We ran DFT-r2SCAN on Mo3WO12 (Cm) (+2.4% biaxial strain in the (001) plane, other dimensions held) and found that its total (electronic + ionic) dielectric constant is 11.8.

When Ca4Au4As3P (Fmm2) is calculated with r2SCAN+SOC, the enthalpy of formation is -0.98 eV atom⁻¹.